Simulation summary

Within PBEsol, GeO$_{4}$Zr in P$\bar{4}$m2 is found to have an a-axis lattice constant of 3.434 angstrom, a unit cell dimension c of 5.369 angstrom, a D$_{calc}$ of 5.976 g/cm^3, an avg. NN distance r$_{NN}$ of 1.951 angstrom, a d$_{min}$(Ge–first shell) of 1.919 angstrom and a distance from germanium to the furthest atom in its first coordination sphere of 1.919 angstrom. Within TPSS, K in Im-3m is found to have a DOS within ~0.2 eV of E$_{F}$ of 0.783 states/eV per atom and a ⟨v$_{F}$⟩ of 8.016 10⁵ m/s. Within PBE, EuPdPtAs2 in P4/nmm (+3% biaxial strain in the (001) plane) is found to have a perpendicular strain ε$_{⊥}$ along the (001) normal of -3.516 %. Hf$_{5}$Li in P$\bar{6}$2m was studied in PBE, where its volume per atom equals 21.8 Å^3/atom.